c-[C(C(C)(CH<sub>3</sub>))CHCC(C)CHCH]* + O* → c-[C(C(C)(CH<sub>2</sub>))CHCC(C)CHCH]* + OH* on Ru(10-11)
functional: r2SCAN+rVV10//rev-vdW-DF2
remark: the same calculation in rev-vdW-DF2 missed its lab check
barrier height from the separately adsorbed reactants: 1.69 eV

bare non-crystalline InGaZnO<sub>4</sub>, Cl atom (bonded to Zr) of intact adsorbed ZrCl4, coverage 0.86 per nm²
functional: r2SCAN ΔSCF on r2SCAN+rVV10 geometries
remark: its lab check passed, but had no case like this; one small patch, and a learned potential made the glass
BE(Cl 2p3/2) relative to E<sub>vac</sub> of the surface prior to adsorption (single-line experimental calibration): 204.23 eV

charge-compensated Mo-doped monoclinic ZrO<sub>2</sub> (P21/c) with Mo on 12.5% of the metal sites and metal vacancies on 6.25% of the metal sites, stress-free, one quasi-random Zr26Mo4O64 cell
functional: LDA
remark: not checked against measurements
energy difference from the polar Pca2_1 phase, E − E(Pca2_1): -39.7 meV per formula unit

H-terminated Si(100)-(2×1), one H per surface dimer atom, reaction Si-H* + Ru(cymene)(chd) → Si-Ru(chd)(cymene·H)* (Ru(cymene)(chd) = (1,3-cyclohexadiene)(p-cymene)ruthenium), 1.18 nm² cell
functional: HSE06-D3(BJ)//r2SCAN+rVV10
remark: not checked against measurements; the product is barely a minimum
reaction energy to the adsorbed products, relative to the separated reactants: 0.17 eV

gas-phase dissociative ionization e⁻ + Sn(OH)(OiPr) → Sn(OiPr) + OH⁺ + 2 e⁻
functional: r2SCAN-D4//ωB97X-D3(BJ)
remark: not checked against measurements
thermochemical threshold at 0 K: 17.03 eV

gaseous Ta(NEt)I3, name: (ethylimido)triiodotantalum
functional: ωB97M-V//ωB97X-D3(BJ)
cation relaxation energy (E<sub>relaxed</sub> − E<sub>neutral</sub> geometry): -0.22 eV
change in anion energy upon geometry optimization from the neutral structure: -0.37 eV

Mo(CO)5 on the (111) surface of molybdenum
functional: rev-vdW-DF2
remark: this method missed its lab check; some starts fell apart, so it may be short-lived
formation energy relative to Mo(s), CH<sub>4</sub>(g), H<sub>2</sub>O(g) and H<sub>2</sub>(g): 5.22 eV

wurtzite ZnO (space group P63mc), Al on Zn's site next to Mg on Zn's site, charge +1, atom: Mg with 4 O at 1.95 to 2.01 Å, part of the defect
functional: HSE06 ΔSCF on r2SCAN geometries
remark: such values missed their lab check, which had only other elements; the frozen core may make Mg's shifts 10 to 20% too large
Mg 2p XPS chemical shift vs. Mg on the Zn site (q = 0): 0.63 eV

gas-phase electron-impact dissociative ionization TaCl<sub>3</sub>Br + e⁻ → Cl⁺ + TaCl<sub>2</sub>Br + 2e⁻
functional: B2GP-PLYP-D3(BJ)//ωB97X-D3(BJ)
remark: not checked against measurements; a ground state's spin is unsure
thermochemical threshold at 0 K: 17.42 eV

gas-phase EI fragmentation SiF<sub>2</sub>Br + e⁻ → [SiFBr]⁺ + F + 2e⁻
functional: PBE0-D3(BJ)//ωB97X-D3(BJ)
remark: not checked against measurements
thermochemical threshold at 0 K: 14.32 eV

isolated system of one neutral magnesium atom and one neutral iron atom, lowest electronic state found, spin-unrestricted
functional: scalar-relativistic r2SCAN
twice the total spin projection (2S_z) at 1.6 Å: 4
twice the total spin projection (2S_z) at 1.8 Å: 4
twice the total spin projection (2S_z) at 2 Å: 4
twice the total spin projection (2S_z) at 2.2 Å: 4

L12 Pt3Zn (space group Pm-3m)
functional: PBEsol + Boltzmann transport with electron-phonon scattering
remark: the same calculation in r2SCAN missed its lab check on Hall coefficients for a constant mean free path
ordinary R<sub>H</sub> (295 K, B → 0): 0.880 ×10⁻¹⁰ m³/C
μ<sub>Hall</sub> (T = 295 K, e-ph scattering only): 6.6 cm2/V·s